Calculated properties

At the DFT-HSE06 level, a (0 1 0)-oriented surface of monoclinic Bi3PS3 in P2_1/m, monoclinic (film thickness 4.1 Å) (remark: doubtful: it includes the strain energy of another functional's geometry) shows a surface energy of 0.17 J/m2.

According to DFT-HSE06, the (100) surface of Hf2Zr3Rh3 in Immm (5.1 Å film) (remark: doubtful: it includes the strain energy of another functional's geometry) has a surface energy of 2.17 J/m2.

According to TM, the (100) surface of SrPt2GaGe in P4/nmm (6.5 Å film) (remark: doubtful: it includes the strain energy of another functional's geometry) has a surface energy of 1.11 J/m2.

According to vdW-DF3-opt2, the (10-10) surface of Hf2AlC MAX phase in P63/mmc (11.2 Å film) (remark: doubtful: it includes the strain energy of another functional's geometry) has a surface energy of 2.67 J/m2.